DFT results

Calculations on an oxygen interstitial complexed with yttrium-site aluminum in cubic yttrium oxide (charge -2, C1 symmetry, local vibrational mode: the 4th highest of 5) with DFT (r2SCAN) (remark: its lab check passed, but had no case like this; may lie within the host's longitudinal optical band) yield a change in harmonic vibrational frequency on ¹⁸O labelling of one ¹⁶O lying 1.83 Å from the Al of the defect of -8.3 cm^-1.

Calculations on gallium-site silicon complexed with arsenic-site oxygen in zincblende gallium arsenide (F-43m) (charge +2, Cs symmetry, local vibrational mode: the 4th highest of 4) with DFT (r2SCAN) yield a Δω_harm (²⁸Si→³⁰Si at defect Si) of -6.7 cm^-1 and a ν_harm(¹⁸O) − ν_harm(¹⁶O) for isotopic substitution of the defect O of -3.5 cm^-1.

Calculations on C on P's site next to Si on In's site in zinc-blende InP (F-43m) (charge 0, C3v symmetry, local vibrational mode: the 6th highest of 6 found about its light atoms, 2-fold degenerate, in a phonon gap) with DFT (r2SCAN) (remark: its lab check passed, but had no case like this; further local modes may be missing) yield a Δω_harm (²⁸Si→³⁰Si at defect Si) of -2.2 cm^-1.

Calculations on a fluorine interstitial defect complexed with gallium-site silicon in alpha-gallium nitride (charge 0, Cs symmetry, local vibrational mode: the 6th highest of 10 found about its light atoms, shared by the defect's F and Si, in a phonon gap) with DFT (r2SCAN) (remark: its lab check passed, but had no case like this; further local modes may be missing) yield a Δω_harm (²⁸Si→³⁰Si at defect Si) of -2.7 cm^-1.

With DFT (r2SCAN), we obtain for a nitrogen interstitial complexed with aluminum-site boron in wurtzite aluminum nitride (P63mc) (charge +3, Cs symmetry, local vibrational mode: the 5th highest of 5, mostly of atoms other than the defect's N and B, in a phonon gap) (remark: its lab check passed, but had no case like this; the structure may be metastable in r2SCAN) a harmonic vibrational frequency shift on substituting ¹⁰B for the defect's ¹¹B of 2.1 cm^-1.